Computed values

At the rVV10 level, TaSTe (space group R3m) shows an electronic DOS in a window of about ±0.2 eV centered on the Fermi energy of 0.927 states/eV per atom and an average Fermi velocity of 2.260 10⁵ m/s.
According to PBEsol, AsBInP (space group P3m1) (+0.8% (10-10) biaxial strain) has an electronic DOS in a window of about ±0.2 eV centered on the Fermi energy of 0.092 states/eV per atom, a strain-induced change in total energy of 1.371 meV atom⁻¹ and a mean biaxial stress (tension positive) of 1.496 GPa.
At the PBE level, CoNiSi2 (space group Pmn2_1) (-1% (100) biaxial strain) shows an electronic DOS in a window of about ±0.2 eV centered on the Fermi energy of 0.341 states/eV per atom, a strain-induced change in total energy of 0.672 meV atom⁻¹ and a mean biaxial stress (tension positive) of -1.101 GPa.
According to LDA, SnTe6Zr2 (space group P-3m1) has an electronic DOS in a window of about ±0.2 eV centered on the Fermi energy of 0.378 states/eV per atom.
At the rSCAN level, FeSi-type RhSn (remark: doubtful) shows an electronic DOS in a window of about ±0.2 eV centered on the Fermi energy of 0.229 states/eV per atom.
At the PBE level, GaInPt (space group F-43m) shows an electronic DOS in a window of about ±0.2 eV centered on the Fermi energy of 0.410 states/eV per atom and an average Fermi velocity of 10.19 10⁵ m/s.
At the PBE level, AuBiLi2 (space group F-43m) shows an electronic DOS in a window of about ±0.2 eV centered on the Fermi energy of 0.130 states/eV per atom.
According to PBEsol, Ge2MgSc (space group Amm2) (+1.6% biaxial (001) strain at constant perpendicular cell length) has an electronic DOS in a window of about ±0.2 eV centered on the Fermi energy of 0.473 states/eV per atom, an average Fermi velocity of 4.186 10⁵ m/s, a strain-induced change in total energy of 5.516 meV atom⁻¹ and a mean biaxial stress (tension positive) of 2.937 GPa.
At the SCAN level, PdPtTe2 (space group Pmmm) (+3% uniaxial strain along [001]) shows an electronic DOS in a window of about ±0.2 eV centered on the Fermi energy of 0.217 states/eV per atom and an average Fermi velocity of 4.759 10⁵ m/s.
According to PBE, AgInNi (space group P3m1) (uniaxial strain ∥ [1-100]: +2%, transverse dimensions constant) has an electronic DOS in a window of about ±0.2 eV centered on the Fermi energy of 0.500 states/eV per atom.
According to LDA, NbO6Pb2Ru (space group P4/mmm) (-2.25% (001) biaxial strain) has an electronic DOS in a window of about ±0.2 eV centered on the Fermi energy of 0.362 states/eV per atom, a spin polarization near E_F of -14.59 % and a largest single-site spin moment (m_max) of 0.581 μB.
At the r2SCAN level, As2PTlZn3 (space group P-6m2) (-1% (0001) biaxial strain) shows an electronic DOS in a window of about ±0.2 eV centered on the Fermi energy of 0.373 states/eV per atom, a strain-induced change in total energy of 2.002 meV atom⁻¹ and a mean biaxial stress (tension positive) of -1.500 GPa.
According to r2SCAN+rVV10, Re (space group Fm-3m) has an electronic DOS in a window of about ±0.2 eV centered on the Fermi energy of 0.791 states/eV per atom and an average Fermi velocity of 7.647 10⁵ m/s.
At the PBE level, Cr2CN (space group R-3m) (spins ferromagnetic) shows an electronic DOS in a window of about ±0.2 eV centered on the Fermi energy of 0.698 states/eV per atom, an average Fermi velocity of 2.626 10⁵ m/s, a spin polarization near E_F of 33.30 % and a largest single-site spin moment (m_max) of 1.759 μB.
At the PBEsol level, InPPt5 (space group P4/mmm) (+1.5% (001) biaxial strain) shows an electronic DOS in a window of about ±0.2 eV centered on the Fermi energy of 0.160 states/eV per atom, a strain-induced change in total energy of 7.688 meV atom⁻¹ and a mean biaxial stress (tension positive) of 5.294 GPa.
At the PBE+D3(BJ) level, MoS2Se2Sn (space group P3m1) shows an electronic DOS in a window of about ±0.2 eV centered on the Fermi energy of 0.247 states/eV per atom.
At the r2SCAN+rVV10 level, InS2Ta (space group P-6m2) shows an electronic DOS in a window of about ±0.2 eV centered on the Fermi energy of 0.313 states/eV per atom and an average Fermi velocity of 5.349 10⁵ m/s.
According to PBE+D3(BJ), Zr2S3Te (space group P3m1) (-1.5% biaxial strain in the (0001) plane) has an electronic DOS in a window of about ±0.2 eV centered on the Fermi energy of 0.533 states/eV per atom, a strain-induced change in total energy of 4.415 meV atom⁻¹ and a mean biaxial stress (tension positive) of -1.973 GPa.
According to r2SCAN, Ba2NbO6Zr (space group P4/mmm) has an electronic DOS in a window of about ±0.2 eV centered on the Fermi energy of 0.263 states/eV per atom.
At the vdW-DF level, K4NCl (space group P-6m2) (remark: doubtful) shows an electronic DOS in a window of about ±0.2 eV centered on the Fermi energy of 0.155 states/eV per atom.
According to PBE, Al2AsN (space group P3m1) (fixed Al2NP cell) has an electronic DOS in a window of about ±0.2 eV centered on the Fermi energy of 0.102 states/eV per atom, a polycrystalline shear modulus in the Voigt-Reuss-Hill approximation of 42.95 GPa, a Young's modulus (Voigt–Reuss–Hill average) of 115.8 GPa, an elastic constant C11 of 177.9 GPa, an elastic constant C12 of 98.07 GPa and an elastic constant C13 of 88.17 GPa.
At the WC level, B2 AlCo (space group Pm-3m) shows an electronic DOS in a window of about ±0.2 eV centered on the Fermi energy of 0.420 states/eV per atom and an average Fermi velocity of 3.224 10⁵ m/s.
According to LDA, AgLiPtSn (space group F-43m) has an electronic DOS in a window of about ±0.2 eV centered on the Fermi energy of 0.303 states/eV per atom, an average Fermi velocity of 10.59 10⁵ m/s, a polycrystalline shear modulus in the Voigt-Reuss-Hill approximation of 24.28 GPa, a Young's modulus (Voigt–Reuss–Hill average) of 68.45 GPa, an elastic constant C11 of 130.8 GPa and an elastic constant C12 of 123.7 GPa.
At the PBE+D3(BJ) level, TaTe2 (space group P63/mmc) shows an electronic DOS in a window of about ±0.2 eV centered on the Fermi energy of 0.925 states/eV per atom.